First-principles data

| Crystal | Space group | Functional | Remark | Result |
|---|---|---|---|---|
| spinel In2CdO4 (100) | - | PET-MAD, on structures that it relaxed and DFT didn't | on (100), O next to In, H to In and O | activation energy for H2O* dissociation (ML potential energies and geometries) 0.80 eV; MLIP transition-state energy for H2O dissociation on MLIP-relaxed structures -0.58 eV |
| Ni5O6 (10-1) | C2/m | PET-MAD, on structures that it relaxed and DFT didn't | on (10−1), O next to Ni, H to O | activation energy for H2O* dissociation (ML potential energies and geometries) 0.51 eV; MLIP transition-state energy for H2O dissociation on MLIP-relaxed structures -0.43 eV; dissociative adsorption energy of H2O with fragments on neighboring sites, relaxed and evaluated with a machine-learned potential -0.44 eV |
| GaCu2Sc3 (11-20) | P-3m1 | PET-MAD, on structures that it relaxed and DFT didn't | on (11−20), O next to Sc, H to Cu and Sc | activation energy for H2O* dissociation (ML potential energies and geometries) 0.03 eV; MLIP transition-state energy for H2O dissociation on MLIP-relaxed structures -0.99 eV; dissociative adsorption energy of H2O with fragments on neighboring sites, relaxed and evaluated with a machine-learned potential -3.56 eV |